crystal & symmetry & case & functional & remark & result \\
\hline
GeSe2 in the amorphous state & - & reaction Se-Se + HF → Se-F + H-Se of one molecule with one Se-Se bond, lowest identified by screening such bonds & PBE0-D3(BJ) on r2SCAN+rVV10 geometries & the same calculation in r2SCAN+rVV10 missed its lab check on reaction energies; a learned potential made the glass & ΔE_rxn (vs. free molecule + empty glass, negative = favourable) 0.93 eV \\
reaction Pt(MeCp)(CH3)3* → Pt(MeCp)(CH3)2* + CH3* on Si-terminated PtSi(011) (axes b < a < c) precovered with 3.8 N(CH3)2 per nm² & - & A = 1.58 nm² & rev-vdW-DF2 & this method missed its lab check on clean surfaces' barriers & forward activation barrier from the adsorbed reactant 0.63 eV; ETS − E(gas-phase reactant) 0.12 eV \\
Ti2AlC & P63/mmc & Co on Ti's site & PBEsol on r2SCAN geometries & - & μ(Co) 0.0 μ_B \\
a-InGaZnO4 at a low density of 4.75 g/cm³ & - & O atom (bonded to 1 In and 2 Zn; 2.72 Å from the defect) at an O vacancy holding one H (charge +1; as H on metal; the missing O was bonded to 2 Ga and 1 Zn; nearest metals Zn at 2.0 Å, Ga at 2.5 Å, Ga at 3.3 Å, In at 3.6 Å and In at 3.7 Å) & r²SCAN & such values missed their lab check; a learned potential made the glass; includes a lasting rearrangement of the glass & nuclear quadrupole coupling constant C_Q of ¹⁷O 5.48 MHz; quadrupolar asymmetry 0.04 \\
Al in place of Hf paired with a vacancy of O at the 180° domain wall on (010) in polar orthorhombic (Pca21) Hf0.5Zr0.5O2 & - & with the tetragonal pattern kept and the polar layers in register, cations ordered in planes that alternate along c, charge +1, defect at (0, 0, 0) and (-0.25, -0.25, -0.25) of the non-polar parent's cell, 3-fold O site, one defect per 53 Å² of wall, wall moving with oxygen staying in its cation tetrahedron & r2SCAN on r2SCAN+rVV10 geometries & not checked against measurements & activation energy for motion of an equal area of pristine domain wall 0.158 eV \\
three-coordinated Si defect (2 × Si, 1 × O neighbors) near the interface of Si(001) with HfSiO4 & - & 0.7 Å deep in Si, interface 1, top HfSiO4/Si(001) interface & r²SCAN & one site in one model; the same calculation in HSE06 failed its lab check & spacing of the (q/q−1) and (q+1/q) charge transition levels, U_eff = ε(q/q−1) − ε(q+1/q), at q = 0 0.75 eV \\
the reaction CH3OH* → CH2OH* + H* on Rh(111) precovered with 9.9 CO per nm² & - & 1.01 nm² cell & optB88-vdW//rev-vdW-DF2 & the same calculation in rev-vdW-DF2 missed its lab check on clean surfaces' barriers; the barrier may be too high, as the path starts above the reactants' lowest state; any barrier to entering the layer is left out & ETS − E(gas-phase reactant) 0.21 eV \\
the aqueous cleavage of the Ge-H bond of Ge(SiH3)3-H (a cluster model of SiGe) by water & - & 3 further explicit waters, in pure water, direct path with no adduct & ωB97M-V/SMD//B3LYP-D4 & this method missed its lab check & ΔGRC relative to isolated reactants (T = 25 °C) 19.8 kJ mol⁻¹; ΔG‡ vs. separated reactants (Ge–O formation, Ge–H cleavage, H transfer, 25 °C) 196.5 kJ mol⁻¹; relative Gibbs energy of the post-reaction complex (25 °C, separated reactants as zero) 34.7 kJ mol⁻¹ \\
bare Ru(0001) & - & ordered monolayer of the thiol C12H10S (R-SH → RS* + ½ H2, R = biphenyl-4-yl), 3.97 molecules per nm², 2 per cell & rev-vdW-DF2 & this kind of calculation missed its lab check; such changes were mostly too negative & ΔWF upon coating -1.87 eV \\
Hf0.5Zr0.5O2 (polar orthorhombic, No. 29) doped with La on 3.12% of cation sites and F on 1.56% of anion sites & - & relaxed lattice parameters and positions (zero stress), one Zr16Hf15LaO63F SQS, no configurational averaging & LDA & - & average clamped static dielectric constant 23.2; low-frequency dielectric constant along [100], the long axis, at constant strain 20.3; static relative permittivity εr along the b axis at constant strain 25.3; εc at fixed strain (static, polar axis) 23.8 \\
hydroxylated α-cristobalite SiO2(101) with 4.9 single silanols per nm² & - & reaction O-AlMe2* → O-Al(CH2)* + CH4 (hydrogen transfer between ligands; following O-H* + AlMe3 → O-AlMe2* + CH4; the grafted Al is bonded to one O and one OH of the surface), surface supercell of 1.63 nm² & rev-vdW-DF2//r2SCAN+rVV10 & not checked against measurements; a lower path may exist & ΔE‡ 2.98 eV \\
gas-phase dissociation Ge(NMe2)3⁺ → Ge(NMe2)2 + NMe2⁺ & - & - & ωB97M-V//ωB97X-D3(BJ) & not checked against measurements; a ground state's spin is unsure; the ion is taken intact, though it has a lower isomer & D(0 K) 4.22 eV \\
the gas-phase dissociative ionization e⁻ + SnH2Br2 → SnHBr2⁺ + H + 2 e⁻ & - & - & CCSD(T)//ωB97X-D3(BJ) & not checked against measurements & thermochemical onset at 0 K 10.96 eV \\
clean (110) facet of W & - & Mo(CO)6 adsorbed on a full inhibitor layer of iodoethane (bound by EtI → C2H4* + I* + ½ H2; 2.7 per nm²), supercell area of 1.48 nm² & rev-vdW-DF2//r2SCAN+rVV10 & not checked against measurements & energy of molecular adsorption, with negative values meaning bound -0.37 eV \\
amorphous In-Ga-Zn oxide (In:Ga:Zn = 1:1:4) & - & In atom (neighbours O at 2.04, 2.08, 2.09, 2.21 and 2.35 Å; nearest metal In at 3.12 Å; 2.43 Å from the defect) at an O vacancy (charge +2; the missing O was bonded to 2 In and 2 Zn; nearest metals Zn at 2.4 Å, In at 2.4 Å, In at 2.4 Å, Zn at 2.9 Å and Zn at 3.4 Å) & HSE06 on r2SCAN geometries & such values missed their lab check, which had only other elements; a learned potential made the glass & ¹¹⁵In C_Q -222 MHz; quadrupolar asymmetry 0.72 \\
amorphous oxide with a metal composition of In:Ga:Zn = 1:3:2 & - & Ga atom (bonded to 4 O; 3.78 Å from the defect) at an O vacancy holding one H (charge +1; as H on metal; the missing O was bonded to 1 In, 1 Ga and 1 Zn; nearest metals Zn at 1.8 Å, In at 2.2 Å, Ga at 2.7 Å, Zn at 3.3 Å and Zn at 3.7 Å) & HSE06 on r2SCAN geometries & such values missed their lab check; a learned potential made the glass & ⁷¹Ga QCC (C_Q) -10.0 MHz \\